First-principles data

When the reaction Hf(NEtMe)4 → Hf(NEtMe)3* + NEtMe* (Hf(NEtMe)4 = tetrakis(ethylmethylamido)hafnium) at a full inhibitor layer of bis(dimethylamino)dimethylsilane (bound by SiMe2(NMe2)2 → SiC6H17N2* + ½ H2; 1.9 per nm²) on clean ruthenium (0001) surface (cell footprint 1.57 nm²) is calculated with rev-vdW-DF2//r2SCAN+rVV10 (remark: not checked against measurements; an unconfirmed saddle; the inhibitors move aside, over an unknown barrier), the transition-state energy relative to the separated reactants is 2.67 eV, the surface reaction barrier starting from the adsorbed state is 3.35 eV and the change in transition-state energy on inhibition, inhibited minus uninhibited, most favourable site on each surface is 4.98 eV.
We ran ωB97M-V//r2SCAN+rVV10 on the reaction [CH3O3S]* + Mo(CO)6 → [CH3O3S]Mo(CO)5* + CO at a full inhibitor layer of methanesulfonic acid (bound by MeSO3H + NH2* → CH3SO3* + NH3; 3.4 per nm²), less one molecule per cell, on NH₂/NH-terminated amorphous Si₃N₄ (4.3 NH₂/nm², 4.3 NH/nm²) (cell footprint 1.16 nm²) (remark: not checked against measurements; its edge-sharing tetrahedra may be unusually reactive; one patch of a glass that a learned potential made; the slab has a lower form) and found that its transition-state energy relative to the separated reactants is 0.80 eV, its surface reaction barrier starting from the adsorbed state is 1.56 eV, its reaction energy to the adsorbed products, relative to the separated reactants is 0.48 eV and its reaction energy between isolated reactants and isolated products is 0.49 eV.
When the reaction C4H4N* + H2O → pyrrole + OH* at a full inhibitor layer of pyrrole (bound by pyrrole → C4H4N* + ½ H2; 4.0 per nm²) on clean copper (111) surface (cell footprint 1.48 nm²) is calculated with r2SCAN+rVV10 (remark: this method missed its lab check on layers' densities and losses), the transition-state energy relative to the separated reactants is -0.22 eV, the reaction energy to the adsorbed products, relative to the separated reactants is -0.46 eV and the ΔE_rxn (separated reactants → separated products, surface annealed) is 0.47 eV.
We ran PBE0-D3(BJ) on r2SCAN+rVV10 geometries on the reaction Si-O + HF → Si-F + H-O of one molecule with one Si-O bond in normal-density amorphous SiO₂ generated by bond switching (one site chosen for a low-lying TS, d(Si–O) = 1.64 Å, ∠Si–O–Si = 129°, 4 O on the attacked Si, 2 Si on the leaving O) (remark: barely checked against measurements; the glass is a bond-switching model; probably about 0.2 eV too low, to judge by coupled cluster on molecules; the highest of 2 saddles) and found that its reaction barrier measured from the free molecule and the empty glass is 0.46 eV and its activation energy relative to the molecule's lowest-energy state next to the bond is 0.94 eV.
We ran rev-vdW-DF2//r2SCAN+rVV10 on the reaction [C2H5O]* + MoO2Cl2 → Cl* + [C2H5O]MoO2Cl at a full inhibitor layer of ethanol (bound by EtOH + OH* → C2H5O* + H2O; 5.4 per nm²) on amorphous Al₂O₃ film surface with an areal OH density of 7.2/nm² (cell footprint 1.11 nm²) (remark: not checked against measurements; an unconfirmed saddle; one patch of a glass that a learned potential made; the slab has a lower form) and found that its transition-state energy relative to the separated reactants is -0.42 eV and its surface reaction barrier starting from the adsorbed state is 0.23 eV.
When the reaction Si-H + H2O → Si-OH + H2 of one molecule with one Si-H bond in hydrogenated amorphous silicon carbonitride (a-SiCN:H, 39 at.% H, Si₃₆N₂₂C₂₈H₅₄ cell) (for one reaction site picked to give a low-energy transition state, where H bonded to 1 Si is displaced from Si bonded to 1 H, 2 N and 1 C, breaking a 1.49 Å bond) is calculated with PBE0-D3(BJ) on r2SCAN+rVV10 geometries (remark: barely checked against measurements; the glass is a bond-switching model; other bonds change too; probably about 0.2 eV too low, to judge by coupled cluster on molecules), the reaction barrier measured from the free molecule and the empty glass is 1.29 eV and the activation energy relative to the molecule's lowest-energy state next to the bond is 1.67 eV.
We ran r2SCAN+rVV10 on the reaction [C2H5O]* + Hf(NEtMe)4 → NEtMe* + [C2H5O]Hf(NEtMe)3 (Hf(NEtMe)4 = tetrakis(ethylmethylamido)hafnium) at a full inhibitor layer of ethanol (bound by EtOH → C2H5O* + ½ H2; 6.7 per nm²), less one molecule per cell, on bare W(110) (1.48 nm² cell) (remark: not checked against measurements; an inhibitor lifts off the surface, over an unknown barrier; from a constrained structure, not a true saddle; the reference layer relaxed to a lower form) and found that its transition-state energy relative to the separated reactants is 2.49 eV and its surface reaction barrier starting from the adsorbed state is 3.33 eV.
We ran optB88-vdW//r2SCAN+rVV10 on the reaction Ru(EtCp)2 → C14H17Ru* + H* (by C-H scission, on the surface's metal atoms; Ru(EtCp)2 = bis(ethylcyclopentadienyl)ruthenium) at a full inhibitor layer of 1,3-dimethylimidazol-2-ylidene (bound by IMe → C5H7N2* + ½ H2; 3.4 per nm²) on bare TiN(100) (1.78 nm² cell) (remark: not checked against measurements) and found that its transition-state energy relative to the separated reactants is 1.16 eV and its change in transition-state energy on inhibition, inhibited minus uninhibited, most favourable site on each surface is 0.95 eV.
We ran r2SCAN+rVV10 on the reaction [C4H9S]* + HfCp2Cl2 → Cl* + [C4H9S]Hf(C5H5)2Cl (HfCp2Cl2 = dichlorobis(cyclopentadienyl)hafnium) at a full inhibitor layer of butanethiol (bound by BuSH + OH* → C4H9S* + H2O; 3.3 per nm²) on amorphous HfO₂ film surface with an areal OH density of 6.7/nm² (cell footprint 1.19 nm²) (remark: not checked against measurements; an unconfirmed saddle; one patch of a glass that a learned potential made) and found that its transition-state energy relative to the separated reactants is 0.04 eV and its surface reaction barrier starting from the adsorbed state is 0.87 eV.
We ran r2SCAN on r2SCAN+rVV10 geometries on the reaction Si-C + H2 → Si-H + H-C of one molecule with one Si-C bond in amorphous SiOCN containing 11 atomic percent hydrogen (modeled as Si₄₀O₄₀N₁₈C₁₀H₁₄) (min. found across such bonds) (remark: barely checked against measurements; the glass is a bond-switching model; probably about 0.2 eV too low, to judge by coupled cluster on molecules) and found that its reaction barrier measured from the free molecule and the empty glass is 1.77 eV.
We ran rev-vdW-DF2//r2SCAN+rVV10 on the reaction O-H* + Ru(EtCp)2 → O-Ru(EtCp)* + EtCpH (Ru(EtCp)2 = bis(ethylcyclopentadienyl)ruthenium) at a full inhibitor layer of butanal (bound by butanal + H* → C4H9O*; 3.0 per nm²) on m-ZrO₂(1̄11) hydroxylated with 4.5 bridging OH nm⁻² (cell footprint 1.33 nm²) (remark: not checked against measurements; from a constrained structure, not a true saddle) and found that its transition-state energy relative to the separated reactants is 3.19 eV, its surface reaction barrier starting from the adsorbed state is 3.73 eV and its change in transition-state energy on inhibition, inhibited minus uninhibited, most favourable site on each surface is 2.30 eV.